LDA run on ordered Zr1.5Ti0.5Pd in Amm2, No. 38 finished: DOS within ~0.4 eV of EF = 0.789 states/eV per atom
N12 run on Si10GeC in Cm, No. 8 finished: DOS within ~0.4 eV of EF = 0.065 states/eV per atom
PBEsol run on PdAuNi2Sn8 intermetallic in I4/mmm, No. 139 finished: DOS within ~0.4 eV of EF = 0.431 states/eV per atom, frequency of the highest optical mode at Γ in the computed cell = 174.8 1/cm, mixing energy relative to PdNiSn4 and AuNiSn4 in the P4/mmm structure = 1.838 meV atom⁻¹
vdW-DF-cx run on Ag2Au2Sn intermetallic in Cm, No. 8 finished: DOS within ~0.4 eV of EF = 0.295 states/eV per atom
rev-vdW-DF2 run on platinum palladium selenide PtPdSe4 in P-1, No. 2 finished: DOS within ~0.4 eV of EF = 0.357 states/eV per atom
PBEsol run on V3MoCu4Al4 in I4mm finished: DOS within ~0.4 eV of EF = 0.497 states/eV per atom, Hill shear modulus = 77.34 GPa, VRH-averaged elastic modulus E = 199.1 GPa, frequency of the highest optical mode at Γ in the computed cell = 330.6 1/cm, mixing energy relative to VCuAl and MoCuAl in the P4/nmm structure = -4.882 meV atom⁻¹, Poisson's ratio (Hill) = 0.287
PBEsol+SOC run on LuAg2In intermetallic in I4/mmm, No. 139 finished: DOS within ~0.4 eV of EF = 0.340 states/eV per atom
PBEsol run on TaMoCoPt intermetallic in P-1, No. 2 finished: DOS within ~0.4 eV of EF = 0.748 states/eV per atom
LDA run on NbMo2 intermetallic in Fd-3m, No. 227 finished: DOS within ~0.4 eV of EF = 1.073 states/eV per atom
PBEsol run on Ge2Si3C2 in R3m, at 4 GPa finished: DOS within ~0.4 eV of EF = 0.183 states/eV per atom
PBEsol run on Al5InAs6 in P-31m, -1% uniaxial strain along [1-100] finished: DOS within ~0.4 eV of EF = 0.315 states/eV per atom, total energy per atom referenced to zero strain = 0.324 meV atom⁻¹, uniaxial stress σ (positive in tension) = -0.661 GPa
BEEF-vdW run on AgCuGa4 intermetallic in P4/mmm, No. 123 finished: DOS within ~0.4 eV of EF = 0.340 states/eV per atom